Computed values

- (101)-oriented alpha-cristobalite SiO₂ with 4.9 Q3 Si-OH surface sites per nm², band of the antisymmetric Hf-N stretch of N bonded to two C and Hf (mixed with the rock of CH3 bonded to N; symmetric N-C stretch of CH3 bonded to N; one mode per cell) at the reacting site after the step Zn-O-H* + Hf(NMe2)4 → Zn-O-Hf(NMe2)3* + HNMe2 (earlier: ZnMe2 binds at O-H and loses Me as CH4, then H2O replaces the grafted group's Me with OH, releasing CH4), supercell cross-section 1.6 nm²: r2SCAN+rVV10 (remark: such values missed their lab check in r2SCAN+rVV10; the product may have lower forms) harmonic vibrational wavenumber ν̃ 542 cm⁻¹, harmonic frequency of the deuterated isotopologue (D replacing H) 484 cm⁻¹